Calculated properties

We ran HSE06 + SOC on Zn0.4375Cd0.5625S0.0625Se0.9375/Cd0.8125Mg0.1875S on InP(001) and found that its electron barrier from the first layer into the second is 0.0250 eV, its hole barrier from the first layer into the second is 0.695 eV, its computed first layer's gap is 1.71 eV and its computed second layer's gap is 2.43 eV. We ran HSE06 + SOC on In0.375Ga0.625Sb/AlSb on In0.125Al0.875Sb(001) and found that its electron barrier from the first layer into the second is 0.683 eV, its hole barrier from the first layer into the second is 0.497 eV, its computed first layer's gap is 0.283 eV and its computed second layer's gap is 1.46 eV. We ran r²SCAN+rVV10 on P4/nmm WO3(001) on Pnma MoO3(100) and found that its work of separation is 0.331 J/m², its shortest distance across is 2.75 Å and its interface dipole is -0.148 eV. When the junction between ZnTe and MgSe (substrate: Zn0.03Cd0.97S(110)) is calculated with HSE06 + SOC, the electron barrier from the first layer into the second is -0.309 eV, the hole barrier from the first layer into the second is 2.03 eV, the computed first layer's gap is 1.82 eV and the computed second layer's gap is 3.54 eV.